First-principles data

crystal; space group; system; theory; result
triclinic MnGe2O5; P-1, no. 2; on the lattice of HgGe2O5; r2SCAN; "average nearest-neighbour interatomic distance 1.838 Å; mean bond length between the Mn site and its 7 nearest neighbours 2.396 Å"
monoclinic Sr2TeSeV4O16; C2/m, no. 12; +1.5% uniaxial strain along [100], other dimensions held; r2SCAN; "average nearest-neighbour interatomic distance 1.806 Å; shortest center-to-vertex distance in the O coordination polyhedron 1.647 Å; longest O–X distance (X = first-shell neighbor) 1.765 Å"